{"compound": "Ag", "space_group": "Fm-3m", "system": "(311) surface, 4.9 Å film", "method": "HSE06 hybrid DFT", "remark": "doubtful: it includes the strain energy of another functional's geometry", "specific surface energy [J/m2]": 0.90, "measured": "Ag (Fm-3m): mean surface energy = 1.13 J/m²"}
{"compound": "cesium tetrachloroaluminate (100)", "space_group": "Pnma", "system": "11.6 Å thin film", "method": "HSE06 hybrid DFT", "specific surface energy [J/m2]": 0.07}